Relaxed structures from a DFT study of Rh(CH2CHCH2)(CO)2 adsorbed on Rh(111) precovered with 7.9 O per nm²

They can include metastable forms and reference structures, such as a clean host or a free molecule. Learned potentials proposed many of the starting structures, and made any amorphous part.

A slab (C5H5O10Rh65), relaxed in rev-vdW-DF2 with the first 32 atoms held:
85
Lattice="10.7803 0 0 -5.3901 9.336 0 0 0 27.5" pbc="T T F"
Rh 0 1.556 6
Rh 2.695 1.556 6
Rh 5.39 1.556 6
Rh 8.085 1.556 6
Rh -1.347 3.89 6
Rh 1.347 3.89 6
Rh 4.043 3.89 6
Rh 6.738 3.89 6
Rh -2.695 6.224 6
Rh 0 6.224 6
Rh 2.695 6.224 6
Rh 5.39 6.224 6
Rh -4.043 8.558 6
Rh -1.348 8.558 6
Rh 1.348 8.558 6
Rh 4.043 8.558 6
Rh 1.347 0.778 8.2
Rh 4.043 0.778 8.2
Rh 6.738 0.778 8.2
Rh 9.433 0.778 8.2
Rh 0 3.112 8.2
Rh 2.695 3.112 8.2
Rh 5.39 3.112 8.2
Rh 8.085 3.112 8.2
Rh -1.347 5.446 8.2
Rh 1.347 5.446 8.2
Rh 4.043 5.446 8.2
Rh 6.738 5.446 8.2
Rh -2.695 7.78 8.2
Rh 0 7.78 8.2
Rh 2.695 7.78 8.2
Rh 5.39 7.78 8.2
Rh 9.433 2.33 10.33
Rh -4.042 7.004 10.337
Rh 1.341 7.003 10.333
Rh 0.009 0.004 10.381
Rh 2.704 0.013 10.402
Rh 5.386 0.013 10.399
Rh 8.084 0.004 10.382
Rh 1.363 2.338 10.378
Rh 4.041 2.346 10.357
Rh 6.727 2.337 10.38
Rh -2.681 4.673 10.389
Rh -0.011 4.671 10.39
Rh 2.691 4.67 10.386
Rh 5.399 4.67 10.39
Rh -1.35 6.994 10.387
Rh 4.043 6.991 10.377
Rh 4.036 3.901 12.489
Rh 0.015 1.54 12.56
Rh 8.063 1.542 12.555
Rh 1.363 3.844 12.625
Rh 6.711 3.844 12.62
Rh -4.042 8.601 12.624
Rh -1.348 8.585 12.595
Rh 1.346 8.602 12.627
Rh 4.04 8.653 12.608
Rh 2.706 1.559 12.722
Rh 5.377 1.56 12.723
Rh -1.351 3.87 12.697
Rh -2.686 6.192 12.71
Rh -0.023 6.188 12.699
Rh 2.719 6.222 12.661
Rh 5.355 6.209 12.666
O -2.684 7.835 13.846
O -0.011 7.828 13.84
O 2.722 7.85 13.842
O 5.363 7.842 13.835
O 0.033 2.995 13.874
O 8.044 2.993 13.87
O 1.388 5.386 13.868
O 6.688 5.379 13.876
C 2.493 1.39 14.689
C 5.59 1.384 14.691
Rh 4.043 2.708 14.787
O 1.885 0.849 15.531
O 6.2 0.839 15.529
H 2.797 4.808 15.684
H 5.314 4.781 15.707
C 5.243 3.831 16.248
C 2.838 3.855 16.223
H 1.876 3.44 16.529
H 6.19 3.397 16.573
C 4.03 3.449 16.857
H 4.015 2.661 17.615

A slab (C5H5O10Rh65), relaxed in rev-vdW-DF2 with the first 32 atoms held:
85
Lattice="10.7803 0 0 -5.3901 9.336 0 0 0 27.5" pbc="T T F"
Rh 0 1.556 6
Rh 2.695 1.556 6
Rh 5.39 1.556 6
Rh 8.085 1.556 6
Rh -1.347 3.89 6
Rh 1.347 3.89 6
Rh 4.043 3.89 6
Rh 6.738 3.89 6
Rh -2.695 6.224 6
Rh 0 6.224 6
Rh 2.695 6.224 6
Rh 5.39 6.224 6
Rh -4.043 8.558 6
Rh -1.348 8.558 6
Rh 1.348 8.558 6
Rh 4.043 8.558 6
Rh 1.347 0.778 8.2
Rh 4.043 0.778 8.2
Rh 6.738 0.778 8.2
Rh 9.433 0.778 8.2
Rh 0 3.112 8.2
Rh 2.695 3.112 8.2
Rh 5.39 3.112 8.2
Rh 8.085 3.112 8.2
Rh -1.347 5.446 8.2
Rh 1.347 5.446 8.2
Rh 4.043 5.446 8.2
Rh 6.738 5.446 8.2
Rh -2.695 7.78 8.2
Rh 0 7.78 8.2
Rh 2.695 7.78 8.2
Rh 5.39 7.78 8.2
Rh 1.346 2.322 10.35
Rh -0.005 4.679 10.347
Rh 5.391 4.671 10.338
Rh 2.688 9.332 10.349
Rh 0.008 -0.001 10.373
Rh 2.693 0.002 10.353
Rh 5.384 0.002 10.386
Rh 4.056 2.336 10.39
Rh 6.751 2.341 10.389
Rh 9.422 2.338 10.389
Rh 2.696 4.668 10.384
Rh 8.084 4.656 10.391
Rh -4.038 7.003 10.421
Rh -1.36 7.014 10.395
Rh 1.342 7.005 10.354
Rh 4.049 7.006 10.386
Rh 2.704 1.554 12.477
Rh 1.361 3.848 12.534
Rh 4.066 8.564 12.543
Rh 0.03 1.528 12.65
Rh 5.376 1.511 12.609
Rh -2.676 6.234 12.616
Rh 0.01 6.255 12.628
Rh 2.638 6.251 12.586
Rh 1.315 8.52 12.634
Rh 8.092 1.559 12.702
Rh -1.339 3.867 12.698
Rh 3.969 3.886 12.658
Rh 6.742 3.869 12.707
Rh 5.35 6.249 12.653
Rh -4.053 8.537 12.723
Rh -1.399 8.581 12.749
O 6.697 0.723 13.879
O 9.472 0.677 13.876
O 0.127 3.115 13.872
O 5.308 3.056 13.856
O -1.32 5.481 13.872
O 3.943 5.48 13.86
O 6.741 5.499 13.853
O 1.37 6.979 13.919
C -4.307 8.369 14.69
C -1.267 8.407 14.721
Rh 2.591 0.402 14.788
O 5.866 7.81 15.52
H 3.757 2.564 15.649
O -0.715 7.863 15.598
H 1.244 2.392 15.757
C 3.788 1.608 16.183
C 1.389 1.45 16.298
H 4.782 1.244 16.447
H 0.483 0.963 16.659
C 2.644 1.136 16.86
H 2.732 0.348 17.613

A slab (C5H5O10Rh65), relaxed in rev-vdW-DF2 with the first 32 atoms held:
85
Lattice="10.7803 0 0 -5.3901 9.336 0 0 0 27.5" pbc="T T F"
Rh 0 1.556 6
Rh 2.695 1.556 6
Rh 5.39 1.556 6
Rh 8.085 1.556 6
Rh -1.347 3.89 6
Rh 1.347 3.89 6
Rh 4.043 3.89 6
Rh 6.738 3.89 6
Rh -2.695 6.224 6
Rh 0 6.224 6
Rh 2.695 6.224 6
Rh 5.39 6.224 6
Rh -4.043 8.558 6
Rh -1.348 8.558 6
Rh 1.348 8.558 6
Rh 4.043 8.558 6
Rh 1.347 0.778 8.2
Rh 4.043 0.778 8.2
Rh 6.738 0.778 8.2
Rh 9.433 0.778 8.2
Rh 0 3.112 8.2
Rh 2.695 3.112 8.2
Rh 5.39 3.112 8.2
Rh 8.085 3.112 8.2
Rh -1.347 5.446 8.2
Rh 1.347 5.446 8.2
Rh 4.043 5.446 8.2
Rh 6.738 5.446 8.2
Rh -2.695 7.78 8.2
Rh 0 7.78 8.2
Rh 2.695 7.78 8.2
Rh 5.39 7.78 8.2
Rh 9.431 2.333 10.341
Rh 5.394 4.664 10.34
Rh 1.348 7.01 10.32
Rh 0.014 0.008 10.383
Rh 2.69 0.003 10.413
Rh 5.372 0.017 10.389
Rh 8.085 0.004 10.398
Rh 1.341 2.327 10.416
Rh 4.03 2.333 10.379
Rh 6.737 2.327 10.394
Rh 2.691 4.643 10.353
Rh -0.011 4.667 10.394
Rh 8.084 4.667 10.401
Rh -1.342 6.995 10.361
Rh 4.037 7.005 10.377
Rh 6.731 6.999 10.353
Rh 4.047 3.903 12.484
Rh 2.681 6.231 12.527
Rh 1.397 3.884 12.631
Rh 6.686 3.947 12.605
Rh -2.67 6.211 12.59
Rh 5.337 6.18 12.627
Rh 3.97 8.503 12.625
Rh -1.349 8.566 12.642
Rh 1.347 8.582 12.559
Rh -0.008 1.532 12.681
Rh 2.678 1.54 12.707
Rh 5.373 1.537 12.734
Rh 8.026 1.561 12.661
Rh -1.365 3.938 12.69
Rh 0.023 6.211 12.682
Rh -4.044 8.542 12.662
O 9.36 0.716 13.854
O 0.04 3.13 13.865
O 7.994 3.159 13.863
O 5.28 4.573 13.941
O 1.469 5.474 13.867
O -2.683 7.696 13.863
O 5.338 7.722 13.851
O 0.071 7.833 13.852
C 2.577 1.346 14.716
C 5.601 1.289 14.713
Rh 4.058 2.652 14.836
O 6.257 0.7 15.482
O 1.909 0.781 15.502
H 3.154 4.903 15.82
H 1.732 3.741 16.067
C 2.81 3.907 16.115
H 5.457 4.16 16.455
C 5.018 3.206 16.764
C 3.628 3.089 16.932
H 5.692 2.484 17.223
H 3.2 2.247 17.481

A slab (C5H5O10Rh65, net moment 0.2 μB), relaxed in rev-vdW-DF2 with the first 32 atoms held:
85
Lattice="10.7803 0 0 -5.3901 9.336 0 0 0 27.5" pbc="T T F"
Rh 0 1.556 6
Rh 2.695 1.556 6
Rh 5.39 1.556 6
Rh 8.085 1.556 6
Rh -1.347 3.89 6
Rh 1.347 3.89 6
Rh 4.043 3.89 6
Rh 6.738 3.89 6
Rh -2.695 6.224 6
Rh 0 6.224 6
Rh 2.695 6.224 6
Rh 5.39 6.224 6
Rh -4.043 8.558 6
Rh -1.348 8.558 6
Rh 1.348 8.558 6
Rh 4.043 8.558 6
Rh 1.347 0.778 8.2
Rh 4.043 0.778 8.2
Rh 6.738 0.778 8.2
Rh 9.433 0.778 8.2
Rh 0 3.112 8.2
Rh 2.695 3.112 8.2
Rh 5.39 3.112 8.2
Rh 8.085 3.112 8.2
Rh -1.347 5.446 8.2
Rh 1.347 5.446 8.2
Rh 4.043 5.446 8.2
Rh 6.738 5.446 8.2
Rh -2.695 7.78 8.2
Rh 0 7.78 8.2
Rh 2.695 7.78 8.2
Rh 5.39 7.78 8.2
Rh -0.002 4.667 10.339
Rh 2.693 4.667 10.339
Rh 5.388 4.667 10.339
Rh 8.083 4.667 10.338
Rh -2.697 9.335 10.34
Rh -0.002 9.334 10.338
Rh 2.693 9.334 10.338
Rh 5.388 9.335 10.339
Rh -1.346 2.339 10.403
Rh 1.349 2.338 10.404
Rh 4.044 2.339 10.403
Rh 6.739 2.339 10.402
Rh -4.041 7.007 10.403
Rh -1.346 7.007 10.404
Rh 1.349 7.006 10.402
Rh 4.044 7.007 10.403
Rh -1.351 3.922 12.594
Rh 1.345 3.922 12.596
Rh 4.041 3.922 12.595
Rh 6.735 3.92 12.592
Rh -4.045 8.591 12.596
Rh -1.349 8.592 12.597
Rh 1.345 8.586 12.59
Rh 4.04 8.591 12.596
Rh 8.09 1.65 12.656
Rh 0.002 1.652 12.663
Rh 2.698 1.652 12.664
Rh 5.391 1.65 12.657
Rh -2.69 6.321 12.659
Rh 0.001 6.318 12.663
Rh 2.696 6.319 12.66
Rh 5.391 6.322 12.658
O 1.35 0.769 13.846
O 4.047 0.771 13.849
O 6.74 0.76 13.838
O 9.433 0.77 13.848
O -1.347 5.436 13.849
O 1.349 5.436 13.846
O 4.043 5.441 13.846
O 6.739 5.444 13.844
H 7.982 4.12 15.659
H 5.39 4.498 15.803
C 7.779 3.15 16.126
H 8.625 2.463 16.186
C 6.465 2.636 16.159
C 5.36 3.506 16.269
H 6.321 1.569 16.358
H 4.366 3.093 16.441
Rh 6.759 3.913 17.918
C 8.311 4.196 18.961
C 5.487 4.606 19.134
O -1.52 4.372 19.586
O 4.708 5.029 19.867

A slab (C5H5O10Rh65, net moment 0.2 μB), relaxed in rev-vdW-DF2 with the first 32 atoms held:
85
Lattice="10.7803 0 0 -5.3901 9.336 0 0 0 27.5" pbc="T T F"
Rh 0 1.556 6
Rh 2.695 1.556 6
Rh 5.39 1.556 6
Rh 8.085 1.556 6
Rh -1.348 3.89 6
Rh 1.348 3.89 6
Rh 4.043 3.89 6
Rh 6.738 3.89 6
Rh -2.695 6.224 6
Rh 0 6.224 6
Rh 2.695 6.224 6
Rh 5.39 6.224 6
Rh -4.043 8.558 6
Rh -1.348 8.558 6
Rh 1.348 8.558 6
Rh 4.043 8.558 6
Rh 1.348 0.778 8.2
Rh 4.043 0.778 8.2
Rh 6.738 0.778 8.2
Rh 9.433 0.778 8.2
Rh 0 3.112 8.2
Rh 2.695 3.112 8.2
Rh 5.39 3.112 8.2
Rh 8.085 3.112 8.2
Rh -1.348 5.446 8.2
Rh 1.348 5.446 8.2
Rh 4.043 5.446 8.2
Rh 6.738 5.446 8.2
Rh -2.695 7.78 8.2
Rh 0 7.78 8.2
Rh 2.695 7.78 8.2
Rh 5.39 7.78 8.2
Rh -0.001 4.667 10.338
Rh 2.693 4.667 10.338
Rh 5.389 4.667 10.338
Rh 8.083 4.667 10.338
Rh -2.697 9.335 10.339
Rh -0.002 9.334 10.338
Rh 2.693 9.334 10.338
Rh 5.389 9.335 10.339
Rh -1.346 2.339 10.402
Rh 1.349 2.338 10.404
Rh 4.044 2.339 10.403
Rh 6.739 2.339 10.402
Rh -4.041 7.007 10.402
Rh -1.346 7.007 10.403
Rh 1.349 7.006 10.402
Rh 4.044 7.007 10.402
Rh -1.351 3.922 12.593
Rh 1.345 3.923 12.595
Rh 4.041 3.922 12.594
Rh 6.735 3.92 12.592
Rh -4.045 8.591 12.595
Rh -1.349 8.592 12.596
Rh 1.345 8.586 12.59
Rh 4.04 8.592 12.595
Rh 8.09 1.65 12.656
Rh 0.003 1.652 12.662
Rh 2.699 1.652 12.663
Rh 5.391 1.65 12.657
Rh -2.69 6.321 12.658
Rh 0.001 6.318 12.662
Rh 2.696 6.319 12.66
Rh 5.391 6.322 12.657
O 1.35 0.769 13.845
O 4.047 0.771 13.849
O 6.741 0.76 13.838
O 9.433 0.77 13.848
O -1.347 5.436 13.849
O 1.349 5.436 13.845
O 4.043 5.441 13.845
O 6.739 5.444 13.843
H 7.98 4.105 15.659
H 5.398 4.537 15.819
C 7.758 3.134 16.117
H 8.588 2.428 16.166
C 6.433 2.649 16.153
H 6.266 1.585 16.343
C 5.349 3.543 16.277
H 4.346 3.151 16.451
Rh 6.766 3.903 17.922
C 8.331 4.138 18.957
C 5.516 4.614 19.151
O -1.492 4.282 19.577
O 4.751 5.05 19.892

A slab (O8Rh64), relaxed in rev-vdW-DF2 with the first 32 atoms held:
72
Lattice="10.7803 0 0 -5.3901 9.336 0 0 0 27.5" pbc="T T F"
Rh 0 1.556 6
Rh 2.695 1.556 6
Rh 5.39 1.556 6
Rh 8.085 1.556 6
Rh -1.347 3.89 6
Rh 1.347 3.89 6
Rh 4.043 3.89 6
Rh 6.738 3.89 6
Rh -2.695 6.224 6
Rh 0 6.224 6
Rh 2.695 6.224 6
Rh 5.39 6.224 6
Rh -4.043 8.558 6
Rh -1.348 8.558 6
Rh 1.348 8.558 6
Rh 4.043 8.558 6
Rh 1.347 0.778 8.2
Rh 4.043 0.778 8.2
Rh 6.738 0.778 8.2
Rh 9.433 0.778 8.2
Rh 0 3.112 8.2
Rh 2.695 3.112 8.2
Rh 5.39 3.112 8.2
Rh 8.085 3.112 8.2
Rh -1.347 5.446 8.2
Rh 1.347 5.446 8.2
Rh 4.043 5.446 8.2
Rh 6.738 5.446 8.2
Rh -2.695 7.78 8.2
Rh 0 7.78 8.2
Rh 2.695 7.78 8.2
Rh 5.39 7.78 8.2
Rh 4.042 2.344 10.34
Rh 9.432 2.332 10.334
Rh 1.345 6.999 10.34
Rh 6.737 7 10.343
Rh 0.004 -0.001 10.38
Rh 1.347 2.345 10.357
Rh 6.74 2.344 10.358
Rh -2.68 4.675 10.397
Rh -0.012 4.676 10.399
Rh 2.686 4.681 10.388
Rh 5.402 4.682 10.392
Rh -1.348 6.988 10.394
Rh 4.044 6.991 10.381
Rh -2.694 9.327 10.378
Rh 0.003 9.328 10.375
Rh 2.699 9.335 10.38
Rh 2.741 1.587 12.515
Rh 5.339 1.59 12.516
Rh 4.039 3.86 12.523
Rh 0.031 1.546 12.558
Rh 8.046 1.548 12.553
Rh 1.385 3.843 12.644
Rh 6.688 3.844 12.641
Rh -4.031 8.633 12.635
Rh -1.349 8.624 12.613
Rh 1.334 8.635 12.635
Rh 4.037 8.661 12.604
Rh -1.352 3.87 12.7
Rh -2.682 6.207 12.721
Rh -0.026 6.2 12.711
Rh 2.713 6.214 12.671
Rh 5.359 6.202 12.672
O -0.012 7.865 13.847
O 2.714 7.864 13.83
O 5.365 7.855 13.822
O 0.049 2.986 13.868
O 8.026 2.983 13.865
O 1.391 5.384 13.875
O 6.686 5.381 13.88
O -2.686 7.875 13.856
